| Crystal | Symmetry | Theory | r2SCAN electron mean free path at 300 K [nm] |
|---|---|---|---|
| N₃SSc₄ | R3̄m | phonons alone in r2SCAN, at 300 K | 14.1 |
| B₂PTiV | P3m1 | phonons alone in r2SCAN, at 300 K | 18.2 |
| intermetallic BaIn₂ | Imma | phonons alone in r2SCAN, at 300 K | 15.1 |
| intermetallic SrMg₂Pt₂ | I4/mmm | phonons alone in r2SCAN, at 300 K | 20.4 |